First-principles data

| formula | symmetry | case | functional | remark | result |
|---|---|---|---|---|---|
| AlTa3C2 MAX phase | - | - | r2SCAN meta-GGA | - | energy given off on taking up solid Al 0.16 eV per Al atom; mass that the first step takes up as Al 3.6 % |
| Sc2NbWC3H | No. 160 | species: Al, start: crystal | r2SCAN meta-GGA | the crystal is unstable | energy given off on taking up solid Al 0.46 eV per Al atom |
| La5Si3Br | No. 193 | - | r2SCAN+rVV10 | the crystal is unstable | energy given off on taking up solid Al 1.52 eV per Al atom |
| YNi2Si2 | P4/nmm | species: Al, start: crystal | r2SCAN meta-GGA | - | energy given off on taking up solid Al 0.50 eV per Al atom; mass that the first step takes up as Al 13.7 % |
| B2 BeNi | - | - | r2SCAN meta-GGA | - | energy given off on taking up solid Al 0.56 eV per Al atom; mass that the first step takes up as Al 31.9 % |
| Pt3In2 | P63/mmc | - | r2SCAN meta-GGA | - | energy given off on taking up solid Al 1.89 eV per Al atom; mass that the first step takes up as Al 1.7 % |